Sr<sub>2</sub>Cu<sub>2</sub>O<sub>5</sub> (space group Pbam) (uniaxial strain ε = +1.2% along [100]) was studied in PBEsol+DMFT, where its long-time d-shell moment in the paramagnet (maximum over sites) equals 0.045 μ_B, its largest instantaneous d-electron local moment equals 0.861 μ_B and its quasi-particle mass in units of the bare band mass equals 1.158.